Calculated properties

At the PET-OMat-S (machine-learned potential) level, rhombohedral ordered Cd0.2Zn0.8Se0.8Te0.2 (#160) (-1% biaxial strain in the (0001) plane) shows an E_strained − E_unstrained of 1.485 meV per atom and a ⟨σ_∥⟩ (tension positive) of -0.922 GPa.
According to PBEsol, rhombohedral Al4As4B3P3 (#160) (+0.75% uniaxial strain along [0001]) has an E_strained − E_unstrained of 0.651 meV per atom and a stress along the uniaxial loading direction (positive for tension) of 1.579 GPa.